Computed values

At the BLYP level, the (010) facet of lanthanum cobalt nitride LaCoN₃ [C2/m] (4.0 Å film) shows an EA of 2.37 eV.

According to r²SCAN+D3(BJ)-ATM, Mo_W (next to 8 V and 6 W) in Ta-V-W compound TaV₂W₃ [P4/mmm] (1 in 12) has a DOS within ~0.4 eV of EF of 0.798 states/eV per atom.